DFT results

crystal; space group; system; theory; remark; on-site force constant of Cr (in any direction) [eV/Å²]
zinc-blende Ge0.5Si0.5; -; Cr_{Si} center, chemically ordered model, uncharged defect, 2 unpaired e⁻; r²SCAN; -; 10.6
3C-SiC; F-43m; Cr on Si's site, neutral, 2 unpaired electrons; HSE; from a small supercell, whose images affect the defect strongly; 22.4
cubic BAs; -; Cr_{B} center, charge state +1, 2 unpaired electrons; HSE; from a small supercell, whose images affect the defect strongly; 16.5